DFT results

With DFT (PBEsol), we obtain for Cu$_2$CdSiS$_2$Se$_2$ in No. 42 a minimum optical phonon frequency ω$_{min}$ at the Γ point (imaginary modes negative) of 48.43 1/cm.
Calculations on InAlS$_2$Se in No. 36 with PET-OMAD-S+D3(BJ) (machine-learned potential) yield a minimum optical phonon frequency ω$_{min}$ at the Γ point (imaginary modes negative) of 41.16 1/cm.
With SevenNet-0 (machine-learned potential), we obtain for Cu$_2$Sb$_3$ in No. 167 a minimum optical phonon frequency ω$_{min}$ at the Γ point (imaginary modes negative) of -51.16 1/cm.
Calculations on Mn$_2$Pd$_6$Ag in No. 12 with DFT (PBEsol) (remark: not the ground state) yield a minimum optical phonon frequency ω$_{min}$ at the Γ point (imaginary modes negative) of 73.21 1/cm.